Formula; Space group; Case; Method; Substitution energy [eV]
Ta₂Ge; Pnma, No. 62; substitutional Si on the Ge site (Si_Ge), on 1 of 8 sublattice sites; DFT-HSE06; -0.59